Compound  Space group  System  Method  Remark  Result
an isolated pair of neutral Ba and Re atoms  -  lowest electronic state found, the interaction energy over the bare nuclei's repulsion  scalar-relativistic r2SCAN  not checked against measurements  screening function of the repulsive pair potential at 0.9 Å 0.00757; screening function of the repulsive pair potential at 1 Å 0.00530; screening function of the repulsive pair potential at 1.1 Å 0.00370
low quartz (silicon(IV) oxide)  -  defect pair of a vacancy on the O sublattice and F replacing O, charge 0, spin 1/2, about C1 symmetry, nucleus: F with 1 Si at 1.59 Å, part of the defect, 2.83 Å from the atom with the most spin  DD-PBE0 on HSE06 geometries  -  ¹⁹F isotropic hyperfine interaction A_iso 31.2 MHz; anisotropic ¹⁹F hyperfine constant b (A∥ = a + 2b) 6.30 MHz; spin density integrated over the atom's Voronoi cell 0.012 electrons
antipolar orthorhombic (Pbca) ZrO₂ doped with 3.12 cat.% Ca, charge-compensated by oxygen vacancies on 1.56% of the O sites  -  lattice-matched to the polar phase's (001) plane under +2% biaxial strain, own minimum-energy orientation, cation disorder from a single Zr₃₁CaO₆₃ SQS  r2SCAN+rVV10  not checked against measurements  shortest pseudocubic lattice parameter 4.963 Å; intermediate pseudocubic lattice parameter 5.166 Å; longest pseudocubic axis 5.378 Å
m-ZrO₂(1̄11) hydroxylated with 4.5 bridging OH nm⁻²  -  HfCl4 adsorbed, lateral cell area 1.33 nm², under 10 Pa of gas  transition-state theory on HSE06-D3(BJ)//r2SCAN+rVV10  not checked against measurements; includes a rearrangement of the surface  lg θeq for molecular adsorption at 250 °C, with no reactions considered 0.0
Si (elemental silicon)  -  defect pair of Pt at a substitutional site and As at a substitutional site, charge 0, spin 1/2, about Cs symmetry, nucleus: Si with 4 Si at 2.35 to 2.39 Å, 3.79 Å from the atom with the most spin, mean of 2 alike  HSE06  the isotropic part lacks core polarization  isotropic hyperfine interaction with the ²⁹Si nucleus -24.7 MHz; anisotropic ²⁹Si hyperfine constant b (A∥ = a + 2b) -2.82 MHz
bare Mo(110)  -  surface Mo atom (bonded to 10 Mo, and to N of the adsorbate; 0.1 Å above the adsorbate-free surface's top heavy atom; one of 4 alike) beside the adsorbed product of the step Ti(NMe2)4 → Ti(NMe2)3* + NMe2*, coverage 0.89 per nm²  r2SCAN on r2SCAN+rVV10 geometries  the product may have lower forms  Q_Bader of Mo (ground state) 0.20 e; net Bader charge of the core-ionized molybdenum atom, core-hole charge included -0.26 e; max–min spread in initial-state Mo 3d5/2 chemical shifts among like atoms 0.06 eV
gas-phase dissociation tBuSH → CH3C(CH2)(CH3)SH + H  -  parent molecule: tert-butanethiol  r2SCAN-D4//ωB97X-D3(BJ)  not checked against measurements  dissociation energy at 0 K 4.03 eV
AlAs (aluminium arsenide)  -  P replacing As, electrically neutral, 1x10^20 defects/cc  PBEsol (partly with r2SCAN force constants) + T-matrix and Boltzmann transport  the same calculation in r2SCAN missed its lab check  phononic thermal conductivity kph at 200 K 77.0 W m-1 K-1; phononic thermal conductivity kph at 400 K 37.5 W m-1 K-1; phononic thermal conductivity kph at 600 K 24.0 W m-1 K-1
Σ = 25 (710) symmetric tilt boundary with a [001] tilt axis in fcc Ir  -  -  GGA-PBEsol  not checked against measurements  interfacial work of separation 4.88 J/m²
a-HfO₂ functionalized with OH at 6.7 groups/nm²  -  C atom (bonded to 2 O and C) of intact adsorbed EtCOOH, areal coverage of 0.84 per square nanometer  PBEsol ΔSCF on r2SCAN+rVV10 geometries  not checked against measurements; one small patch, and a learned potential made the glass; less sure, as electrons probably drifted into a level that the hole pulls down  core-level C 1s binding-energy shift (relative to C bonded to 2 O and C in gaseous EtCOOH) -1.29 eV
beta-trisilicon tetranitride  P6₃/m  Fe interstitial, defect charge +1, spin magnetic moment 3 μB  HSE06 (partly with r2SCAN force constants) + T-matrix  not checked against measurements; the defect's scattering is probably a little low; a weak resonance can come from the cell's size; leaves out scattering by the defect's spin or reorientation; this method makes the pure crystal's conductivity far too high  phonon frequency at the scattering resonance 4.3 THz
CH₃NH* on Si/Ti-terminated Ti₅Si₃(0001)  -  -  rev-vdW-DF2  this method missed its lab check; the program warned about an electronic state  reaction energy to form it from the gases CH₄, NH₃ and H₂ -0.80 eV
InGaZnO₄ quenched into the amorphous state at 270 K ps⁻¹  -  O atom (bonded to 2 In, 1 Ga and 1 Zn; 3.66 Å from the defect) at interstitial H (charge -1; as a hydroxyl; nearest metals Ga at 2.5 Å, Ga at 2.6 Å, Zn at 2.6 Å, Ga at 2.8 Å and Zn at 2.9 Å)  HSE06 on r2SCAN geometries  such values missed their lab check; a learned potential made the glass; it may ionize in a larger cell; metals trap two of the electrons, and in HSE06 such forms are almost never as stable as charge +1  ¹⁷O QCC (C_Q) -2.33 MHz
splitting of chemisorbed MoO₂I into adsorbed MoO₂ and an iodine adatom on Si-terminated MoSi₂(112) with the tetragonal structure  -  -  optB88-vdW//rev-vdW-DF2  the same calculation in rev-vdW-DF2 missed its lab check; the surface itself rearranges  barrier height from the adsorbed reactant to the transition state 0.07 eV
bare TiN(100)  -  RuO4 adsorbed on a full inhibitor layer of trichloro(propyl)silane (bound by Si(nPr)Cl3 → SiC3H7Cl2* + Cl*; 1.7 per nm²), 1.78 nm² cell, gas at 10 Pa  transition-state theory on r2SCAN+rVV10  not checked against measurements; its electronic state is in doubt; with estimated vibrations  lg θeq for molecular adsorption at 250 °C, with no reactions considered 0.0
wurtzite GaN  P63mc  Li on Ga's site next to interstitial Li, charge -1, Cs symmetry, local vibrational mode: the 4th highest of 9 found about its light atoms, in a phonon gap  r²SCAN  its lab check passed, but had no case like this; further local modes may be missing  harm. freq. 488 1/cm; harmonic wavenumber (⁶Li in place of ⁷Li at both of the defect's Li) 510 cm-1
Ru  P63/mmc  cleavage on the (11-20) plane  r²SCAN  this method missed its lab check; r2SCAN probably overstates the clean faces' magnetism; leaves out plastic flow and lattice trapping  Griffith K_Ic for the least tough crack-front direction 1.96 MPa m^0.5; ideally brittle (Griffith) mode I toughness, maximised over crack front orientation 1.97 MPa m^0.5
Si-C cleavage by OH⁻(aq) in Si(CH₂SiH₃)₂(OH)-CH₂SiH₃ (cluster model for SiC or SiCO)  -  microsolvated by 3 extra waters, 1 mol/L etchant, associative route  ωB97M-V/SMD//B3LYP-D4  this method missed its lab check  Gibbs free energy barrier at 25 °C (largest rise from the reactants or any preceding minimum) 118.5 kJ/mol; base-10 logarithm of the per-bond Eyring rate in s⁻¹ at 25 °C and an etchant concentration of 1 mol L⁻¹ -8.0; decimal logarithm of the second-order Eyring rate coefficient per bond in dm³ mol⁻¹ s⁻¹ at 25 °C and infinite dilution -7.4
the gas-phase reaction SiMe4 + NH3 → SiMe3(NH2) + CH4  -  -  CCSD(T)//PBE0-D3(BJ)  -  molar enthalpy of reaction, Δ_rH_m, at 298 K -57.4 kJ/mol
formation of the Bi(NH₂)₂⁺/NH₂⁻ ion pair in electron collisions with free Bi(NH₂)₃ molecules  -  -  B2GP-PLYP-D3(BJ)//ωB97X-D3(BJ)  not checked against measurements  minimum energy thermochemically required for the reaction at 0 K 8.33 eV
7 O atoms/nm² at the interface between MnP-type NiSi(010) and MnP-type NiSi(010)  -  written bottom/top, parallel close-packed rows  LAK + Landauer transport  the same calculation in r2SCAN missed its lab check on sharp joins of pure metals; an idealized interface  specific resistance (resistance × area) 3.05 fΩ m²; mean electron reflectivity 62.9 %; Landauer–Büttiker conductance per unit area 0.2059 ×10¹⁵ S/m²
pristine (110) surface of NiAl  -  reaction Mo(CO)6 → Mo(CO)5* + CO*, lateral cell area 0.92 nm², under 10 Pa of gas  transition-state theory on optB88-vdW//r2SCAN+rVV10  r2SCAN+rVV10 missed its lab check on sticking probabilities; the product can fall back, so it assumes a further step that takes 1 s  base-10 logarithm of the per-site net rate in s⁻¹ at 150 °C, assuming no competing reactions 1.6; base-10 logarithm of the per-site net rate in s⁻¹ at 250 °C, assuming no competing reactions -0.1; base-10 logarithm of the per-site net rate in s⁻¹ at 350 °C, assuming no competing reactions -2.2; base-10 logarithm of the per-site net rate in s⁻¹ at 450 °C, assuming no competing reactions -3.8
surface decomposition of AlHF₂* to AlF₂* + H* on the Al termination of RuAl(100)  -  -  RPBE//rev-vdW-DF2  -  barrier height from the adsorbed reactant to the transition state 1.12 eV; ETS − E(gas-phase reactant) -0.75 eV
dissociation of C₄H₅NO₂ into H⁺ and C₄H₄NO₂⁻ in aqueous solution  -  ligand, in any protonation state: succinimidate  r2SCAN-D4/SMD//B3LYP-D4 with no outer waters and a literature proton hydration energy  the same calculation in ωB97M-V/SMD missed its lab check; the method's mean absolute error on like measurements is 3.4 log units  acid dissociation constant (pKa) at 25 °C 12.6